| Crystal | Space group | System | Method | Mean distance from Si to 4 O neighbours (for the defect's Si) [Å] | Net spin moment [μB] |
|---|---|---|---|---|---|
| alpha-quartz GeO2 | P3121 | hafnium dopant on a germanium site complexed with a silicon dopant on a germanium site (Hf_Ge–Si_Ge), charge state 0, C1 symmetry | r2SCAN meta-GGA | 1.624 | 0 |